Simulation summary

DFT (PBEsol) gives a neutral beryllium vacancy in rhombohedral KBe2BO3F2 (R32) (supercell of 36 atoms) a net spin magnetic moment per cell of 1.999 μB and a maximum site-projected spin moment of 0.520 μB.

DFT (PBEsol) predicts that a neutral oxygen vacancy (3-fold site) in orthorhombic MgV2O6 (magnesium metavanadate) (Amm2) (supercell of 36 atoms) (remark: doubtful: the moment doesn't fit the electron count, so bands are partly filled on this k-mesh) has a net spin magnetic moment per cell of 1.778 μB and a maximum site-projected spin moment of 0.428 μB.

DFT (PBEsol) predicts that a substitutional selenium impurity at the bromine site in monoclinic CdSbS2Br (C2/m) (x_Se = 16.7%) (remark: doubtful: the moment doesn't fit the electron count, so bands are partly filled on this k-mesh) has a net spin magnetic moment per cell of 0.544 μB and a maximum site-projected spin moment of 0.076 μB.

r2SCAN+D3(BJ) predicts that a substitutional indium impurity at the tin site (site 2 of 3) in monoclinic MgSnO2 (Pm) (1 out of 6) has a net spin magnetic moment per cell of 1 μB and a maximum site-projected spin moment of 0.235 μB.